{"formula": "amorphous InGaZnO4 with 6.9 OH per nm²", "case": "surface Ga atom (bonded to 3 O, and to C of the adsorbate; 1.9 Å below the adsorbate-free surface's top heavy atom) beside reacted AlMe3 (split into C2H6Al (on O) and CH3 (on Ga)), coverage 0.86 per nm²", "xc": "HSE06 ΔSCF on r2SCAN+rVV10 geometries", "remark": "its lab check passed, but had no case like this; one small patch, and a learned potential made the glass; the surface is metastable, as it has a lower form; its calibration, in a metal, may not carry over; other products may be lower", "Ga 2p3/2 BE (vs. E_vac of the adsorbate-free surface, one-point calibration to experiment) [eV]": 1121.70}
{"formula": "a shorted capacitor of polar (Pca21) Hf0.5Zr0.5O2 (001) between Si-ended WSi2(001) electrodes", "case": "8 cation planes thick, ordered alloy, tetragonal WSi2 strained to fit the film, abrupt single-domain model, polarization counted from cubic fluorite, polarized from bottom to top, with one O moved from the film's outermost layer into the electrode at the bottom interface, one per 53 Å², neutral cell", "xc": "r2SCAN+rVV10", "remark": "not checked against measurements", "shortest vacancy–W distance after geometry optimization [Å]": 2.33, "shortest vacancy–Si distance after geometry optimization [Å]": 2.15, "shortest vacancy–O distance after geometry optimization [Å]": 2.46, "shortest vacancy–Hf distance after geometry optimization [Å]": 2.35, "distance from the moved O to the nearest W (after relaxation) [Å]": 2.11, "distance from the moved O to the nearest Si (after relaxation) [Å]": 1.81}
{"formula": "zinc blende boron phosphide", "case": "magnesium on the boron site (Mg_B), charge state -1", "xc": "DFT-r2SCAN", "Mg off-centering distance d_off [Å]": 0.00}
{"formula": "adsorbate-free Ir (111) facet", "case": "Si atom (in Cl3Si; bonded to 3 Cl, and to Ir of the surface) of reacted Si2Cl6 (split into Cl2Si (on Ir), Cl3Si (on Ir) and Cl (on Ir)), at a coverage of 0.98/nm²", "xc": "PBEsol ΔSCF on r2SCAN+rVV10 geometries", "remark": "not checked against measurements; other products may be lower", "Si 2p3/2 XPS chemical shift vs. Si bonded to 3 Cl and Si in Si₂Cl₆ vapor with the adsorbate-free substrate's work function added [eV]": -2.08}
{"formula": "GaN with 2.08% cation-site B doping in the layered-hexagonal (h-BN-type) phase, layers held planar", "case": "σ = 0, single SQS configuration, Ga₄₇BN₄₈", "xc": "DFT-PBEsol", "remark": "not checked against measurements", "a [Å]": 3.282, "lattice parameter c [Å]": 4.790}
{"formula": "gas-phase reaction CH3C(CH3)NC(CH3)O → CH3C(CH3)NH + CH2CO", "xc": "r2SCAN-D4//PBE0-D3(BJ)", "remark": "not checked against measurements", "ΔH_rxn at 298 K [kJ mol⁻¹]": 123.0}
{"formula": "wet-chemical step in which aqueous OH⁻ breaks the Si-F bond on post-halogen-etch silicon (modeled as the cluster SiH(SiH₃)₂-F)", "case": "3 extra explicit H2O, [etchant] = 1 M, associative pathway", "xc": "ωB97M-V/C-PCM//B3LYP-D4", "remark": "this method missed its lab check; rough, as its top isn't a saddle", "Gibbs free energy barrier at 25 °C (largest rise from the reactants or any preceding minimum) [kJ mol⁻¹]": 35.8, "log10 of the Eyring rate constant per bond (s⁻¹) at 25 °C and 1 M etchant": 6.5}
{"formula": "bare NiSi(010), in the setting Pnma, whose b is the shortest axis", "case": "F atom (in BF2; bonded to B; one of 2 alike) of reacted BF3 (split into BF2 (on Si) and F (on Si)), coverage 0.89 per nm²", "xc": "r2SCAN+rVV10", "remark": "the thin slab distorts; the surface is metastable, as it has a lower form; other products may be lower", "F–B bond length [Å]": 1.32, "height above the topmost non-hydrogen atom of the adsorbate-free surface [Å]": 2.5}
{"formula": "gaseous Mo(NtBu)(NMe2)⁺", "case": "triplet, cation of: (tert-butylimido)(dimethylamido)molybdenum", "xc": "ωB97M-V//ωB97X-D3(BJ)", "remark": "the singlet is spin-contaminated, so the true gap may differ much; a ground state's spin is unsure", "relative electronic energy of the singlet (triplet = 0) [eV]": 0.26}
{"formula": "O vacancy close to the o-Hf₀.₅Zr₀.₅O₂(100)/a-SiO₂ heterointerface", "case": "distance from interface 2 into o-Hf₀.₅Zr₀.₅O₂: 3.0 Å, site bonded to 2 hafnium and 1 zirconium atoms", "xc": "DFT-HSE06", "remark": "one site in one model; this method missed its lab check", "CTL (+2/+1) relative to the o-Hf₀.₅Zr₀.₅O₂ VBM [eV]": 4.22, "transition level below conduction band of orthorhombic Hf0.5Zr0.5O2 (+2/+1) [eV]": 1.34, "defect level (+2/+1) above EV of a-SiO₂ [eV]": 4.63, "separation between the amorphous SiO₂ conduction-band edge and the +2/+1 trap level, EC − Et [eV]": 2.84}
{"formula": "alpha-aluminium fluoride", "case": "nitrogen on the fluorine site (N_F), Δμi = 0 for all elements, relative to the elemental phases", "xc": "r2SCAN with HSE06 band edges", "remark": "not checked against measurements", "formation energy (EF = Eg/2) [eV]": 7.71, "lowest-formation-energy charge state at midgap [e]": 0.00}
{"formula": "gas-phase dissociative ionization e⁻ + ZnEt(OSiH3) → Zn(OSiH3) + C2H5⁺ + 2 e⁻", "xc": "CCSD(T)//ωB97X-D3(BJ)", "remark": "not checked against measurements", "thermodynamic threshold energy at 0 K [eV]": 11.23}
{"formula": "cubic diamond (carbon)", "case": "lanthanum on a lattice site (La_C), charge +1, defect conc. 1E20 cm-3, w/o free-carrier scattering", "xc": "PBEsol (partly with r2SCAN force constants) + T-matrix and Boltzmann transport", "remark": "the same calculation in r2SCAN missed its lab check on dopants that give free carriers; from a small supercell, whose images affect the defect strongly", "lattice thermal conductivity (T = 300 K, boundary mean free path Λb = 20 nm) [W/(m K)]": 58.5, "lattice thermal conductivity (T = 300 K, boundary mean free path Λb = 100 nm) [W/(m K)]": 141, "lattice thermal conductivity (T = 300 K, boundary mean free path Λb = 1000 nm) [W/(m K)]": 234}
{"formula": "silicon (100) surface in the 2×1 reconstruction with one hydrogen atom bonded to each dimer atom", "case": "Cl atom (in AlCl2; bonded to Al; one of 2 alike) of the adsorbed product of the step Si-H* + AlCl3 → Si-AlCl2* + HCl, at a coverage of 0.85/nm²", "xc": "PBEsol ΔSCF on r2SCAN+rVV10 geometries", "remark": "not checked against measurements; the product may have lower forms", "ΔEB(Cl 2p3/2) relative to Al-bonded Cl in AlCl₃ gas [eV]": -2.25}
{"formula": "a-HfO₂ between two TiN(001) contacts (5.2 extra O/nm²)", "case": "H on O's site (2.6 Å into the amorphous HfO2 from the electrode's outer plane; nearest its centre are H at 0.0 Å, O at 1.0 Å and O at 1.9 Å) in a stack", "xc": "PBEsol on r2SCAN geometries", "remark": "atoms' shifts narrowly missed their lab check; one small model of the interface; the stack has a lower, rebuilt form; atoms move off their sites", "initial-state contribution to the defect-induced Hf 4f binding-energy shift of an atom 3.3 Å from the defect's center [eV]": 0.17, "initial-state contribution to the defect-induced Ti 2p binding-energy shift of an atom 3.4 Å from the defect's center [eV]": 0.14}
{"formula": "ruthenium monosilicide", "sg": "Pm3̄m, cubic", "case": "interstitial carbon (Cᵢ), lowest-energy site, C coordinated by 2 Si and 4 Ru, C from CH₄ with H₂ as by-product", "xc": "r2SCAN+rVV10 on rescaled r2SCAN geometries", "remark": "not checked against measurements", "solution energy E_sol excluding zero-point energy [eV]": 4.80, "impurity solution energy after r2SCAN zero-point correction [eV]": 4.26}